Computed values

Fe$_2$Ir$_2$O$_7$ in Fd$\bar{3}$m | PET-OMat-S (machine-learned potential) (remark: not the ground state) | bulk modulus B 191 GPa
Pt$_2$AuGa$_2$ in P4/mbm | PET-MAD-S 1.6 (machine-learned potential) | bulk modulus B 149 GPa
AlIn3PAsSb2 in Amm2 | DFT (PBEsol) | bulk modulus B 53 GPa
BaAgPdZn$_2$ in F222 | DFT (PBEsol) | bulk modulus B 61 GPa
V$_2$MoMn in Fm$\bar{3}$m | PET-OMat-S (machine-learned potential) | bulk modulus B 215 GPa
Ir2Co3 in I4/mmm | DFT (PBEsol) | bulk modulus B 279 GPa
YInGa2Al2N6 in C2 | SevenNet-l3i5+D3(BJ) (machine-learned potential) | bulk modulus B 161 GPa
SrCaZnP$_2$ in Cmc2$_1$ | DFT (PBEsol) | bulk modulus B 55 GPa
Mg$_2$Cd$_2$Te$_3$S in Cm | DFT (r2SCAN) | bulk modulus B 43 GPa
Zr$_4$Fe$_2$As$_3$ in Amm2 | PET-OMat-S (machine-learned potential) | bulk modulus B 137 GPa
Rh4Co in C2/m | DFT (PBEsol) | bulk modulus B 278 GPa
Sc2CoSiGe in C2/m | DFT (r2SCAN) | bulk modulus B 122 GPa
TaPtCu4 in F-43m | DFT (PBEsol) | bulk modulus B 223 GPa
MgPbGeSnSe$_4$ in Imma | PET-OMat-S (machine-learned potential) | bulk modulus B 51 GPa
TaW$_5$ in C2/m | PET-MAD-S 1.6 (machine-learned potential) | bulk modulus B 218 GPa
Zr$_2$WSi$_2$ in P4/mbm | HSE03 | bulk modulus B 185 GPa
SnPb$_5$O$_8$ in P2/m | SevenNet-0 (machine-learned potential) | bulk modulus B 34 GPa
Sc$_6$O$_5$ in C2/m | DFT (PBEsol) | bulk modulus B 167 GPa
Pb$_2$RuBiO$_6$ in P2$_1$/c | DFT (PBEsol) (remark: not the ground state) | bulk modulus B 115 GPa
orthorhombic YAlO$_3$ | DFT (PBEsol) | bulk modulus B 203 GPa [lab value: bulk modulus = 192 GPa]
MgLiCuSiSTe$_3$ in P1 | DFT (PBEsol) | bulk modulus B 44 GPa
InSe in Cm | vdW-DF2 | bulk modulus B 21 GPa [lab value: InSe (phase not stated): bulk modulus = 24 GPa]
Ca$_2$Ni$_3$CuSi$_2$ in P3m1 | DFT (PBEsol) | bulk modulus B 84 GPa
Hf2Ta2C3 in R3m | DFT (PBEsol) | bulk modulus B 236 GPa
Zn$_5$In$_2$Te$_6$Se$_2$ in Cm | PET-OMAD-S+D3(BJ) (machine-learned potential) | bulk modulus B 44 GPa
Mg$_6$RhAg in I4/mmm | DFT (PBEsol) | bulk modulus B 54 GPa
Ca$_2$LaAu$_2$ in P4/mbm | PET-OMat-S (machine-learned potential) | bulk modulus B 43 GPa
PbSi$_2$Ge$_3$ in C222$_1$ | PET-OMat-S (machine-learned potential) | bulk modulus B 56 GPa
Ba$_2$Au$_6$Ge$_3$ in P$\bar{6}$2m | DFT (PBEsol) | bulk modulus B 72 GPa
InGaAl6P4As4 in Imm2 | GFN1-xTB (tight binding) | bulk modulus B 64 GPa
Ti$_3$MnPd$_4$ in P4/mmm | DFT (PBEsol) | bulk modulus B 186 GPa
Ni$_5$O$_8$ in C2/m | DFT (PBEsol) (remark: not the ground state; doubtful) | bulk modulus B 165 GPa